DFT results

Q: What does r2SCAN give for substitutional iridium on the carbon site (Ir_C) in 3C-silicon carbide (net charge +1 e)?
A: The Ir–Si interatomic distance (4 closest Si neighbours) is 2.19 Å and the Ir–Si stretching force constant for the 4 nearest Si neighbors is 19.7 eV/Å².